Computed values

* cubic TiC (Fm-3m), interstitial S atom, competing low-energy geometry, S_C plus the kicked-out C in an off-lattice position, S coordination: 6 Ti + 3 C, d(S–nearest ideal C site) = 0.03 Å: r2SCAN lowest of the three local vibrational mode energies of S (host atoms fixed) 50 meV, S vibrational energy ħω (middle of three modes, frozen host lattice) 52 meV, vibrational quantum hν of S in a rigid host (stiffest of three modes) 54 meV